First-principles data

PBE predicts that a B(i)^{0} center in ZrNb3C4 in R-3m (32-atom cell) has a density of states N(E) averaged over approximately E_F ± 0.4 eV of 0.324 states/eV per atom.
PBEsol predicts that Ta2NbC3 in R32 has a density of states N(E) averaged over approximately E_F ± 0.4 eV of 0.737 states/eV per atom, an ω_max(Γ) of the simulation cell of 527.6 cm-1 and a mixing energy relative to NbC and TaC in the P-6m2 structure of -0.558 meV atom⁻¹.
PBEsol gives a V(Al)^{0} center (site 3 of 5) in NiCuAl5 in R3m (28-atom cell) a density of states N(E) averaged over approximately E_F ± 0.4 eV of 0.410 states/eV per atom.
PBEsol gives ZrTiV2Co4Si4 in Pm a density of states N(E) averaged over approximately E_F ± 0.4 eV of 0.815 states/eV per atom.
r²SCAN gives α-Sn in Fd-3m a density of states N(E) averaged over approximately E_F ± 0.4 eV of 0.060 states/eV per atom.
PBE predicts that an In(Au)^{0} center in Au2CuIn in P4/mmm (under +1% of biaxial strain in the (001) plane, 32-atom cell) has a density of states N(E) averaged over approximately E_F ± 0.4 eV of 0.300 states/eV per atom.
AM05 gives Zr substituting for Hf in HfNbCN in R3m (25% Zr) a density of states N(E) averaged over approximately E_F ± 0.4 eV of 0.330 states/eV per atom.
optB88-vdW predicts that As substituting for Se in TaSe2 in P63/mmc (1 in 16) has a density of states N(E) averaged over approximately E_F ± 0.4 eV of 0.674 states/eV per atom.
r²SCAN gives an In(Sn) center in AgCu2Sn in Pmn2_1 (1 in 8) a density of states N(E) averaged over approximately E_F ± 0.4 eV of 0.261 states/eV per atom.
PBEsol gives a F(H) center in δ-TiH2 in Fm-3m (1 in 16) a density of states N(E) averaged over approximately E_F ± 0.4 eV of 0.528 states/eV per atom.
RPBE predicts that a sheet of Ti3S5Se has a density of states N(E) averaged over approximately E_F ± 0.4 eV of 0.190 states/eV per atom.
PBEsol predicts that a H(i)^{0} center in face-centered cubic Au (27-atom cell) (remark: doubtful: the k-mesh, or the interpolation on it, may be too coarse) has a density of states N(E) averaged over approximately E_F ± 0.4 eV of 0.279 states/eV per atom.
AM05 predicts that Ni2In-type MnNiGe has a density of states N(E) averaged over approximately E_F ± 0.4 eV of 0.719 states/eV per atom, a DOS spin polarization near E_F of -18.83 % and a highest spin magnetic moment among all atomic sites of 2.744 μB.
PBE+D3(BJ) gives I substituting for S (site 3 of 6) in ZrMoS3Te in P3m1 (16.7% I) (remark: doubtful) a density of states N(E) averaged over approximately E_F ± 0.4 eV of 0.402 states/eV per atom.
PBE gives the (10-10) surface of hcp Al in P63/mmc (14.8 Å film) a density of states N(E) averaged over approximately E_F ± 0.4 eV of 0.448 states/eV per atom.
PBE gives a 2D sheet of Sn2Ge2S4Te3Se (remark: doubtful) a density of states N(E) averaged over approximately E_F ± 0.4 eV of 0.243 states/eV per atom.
PBE+SOC predicts that WMoC in Pnc2 has a density of states N(E) averaged over approximately E_F ± 0.4 eV of 0.540 states/eV per atom.
revTPSS gives Co3NiSi8 in Pmmm a density of states N(E) averaged over approximately E_F ± 0.4 eV of 0.251 states/eV per atom.
LDA gives TiSi2 in C2/c a density of states N(E) averaged over approximately E_F ± 0.4 eV of 0.285 states/eV per atom.
r²SCAN+SOC gives PaSO in F-43m a density of states N(E) averaged over approximately E_F ± 0.4 eV of 1.069 states/eV per atom.
PBE predicts that a Sb(Sn) center in AgSnSe2 in R-3m (1 in 7) has a density of states N(E) averaged over approximately E_F ± 0.4 eV of 0.273 states/eV per atom.
PBEsol predicts that a Ge(Al) center in CoAgAl2 in P4/mmm (under -2.4% of biaxial strain in the (001) plane (on the ordered crystal's own axes), 12.5% Ge) has a density of states N(E) averaged over approximately E_F ± 0.4 eV of 0.425 states/eV per atom, a DOS spin polarization near E_F of 3.27 %, a total magnetic moment per cell of 1.874 μB and a highest spin magnetic moment among all atomic sites of 0.468 μB.
PBE gives S substituting for C (site 1 of 4) in Hf7ZrC8 in P4/mmm (12.5% S) a density of states N(E) averaged over approximately E_F ± 0.4 eV of 0.195 states/eV per atom.
r²SCAN predicts that Ir4SiGe3 in R3 has a density of states N(E) averaged over approximately E_F ± 0.4 eV of 0.166 states/eV per atom.